Computed values

Ti₃Co₄Ge₄ in No. 71 / r²SCAN / mean Bader basin volume (Ti) 10.5 Å³ / mean Bader basin volume (Co) 12.7 Å³ / mean Bader basin volume (Ge) 17.1 Å³
Co-åkermanite (Ca₂CoSi₂O₇) / r2SCAN+U / electron density of states mass 0.49 m_e / effective density of conduction states at 300 K 8.7e+18 per cm³ / distance to the next conduction band of its spin 0.56 eV / hole mass 22 m_e / hole density of states mass 15 m_e / effective density of valence states at 300 K 1.4e+21 per cm³
K₃PrPm₂O₆ in No. 12 / r²SCAN / volume 17.6 Å³/atom
SrAu₂Se₂ in No. 141 / r2SCAN+rVV10 / electrons per atom (filled shells, Au 5d) 9.6 / band centre from the valence band top (filled shells, Au 5d) -3.02 eV / electrons per atom (filled shells, Se 4p) 4.9 / band centre from the valence band top (filled shells, Se 4p) -2.75 eV
CaCoNp₂N₄ in No. 63 / r²SCAN / site moments (Co) -1.87 μB / site moments (Np) 2.33 μB
NaSb₃F₁₀ in No. 173 / r²SCAN / mean electron effective mass 2.40 m_e
KErSnBr₆ in No. 149 / r2SCAN+rVV10 shifted to the HSE06 gap / refractive index at 589 nm (across c) 2.03 / refractive index at 589 nm (along c) 1.95
C₁₁H₉CeN₂O₇ in No. 2 / r2SCAN+rVV10 / nearest neighbours (H–O) 0.98 Å / nearest neighbours (N–H) 1.04 Å / nearest neighbours (H–C) 1.08 Å / nearest neighbours (C–O) 1.26 Å / nearest neighbours (N–C) 1.32 Å / nearest neighbours (C–C) 1.39 Å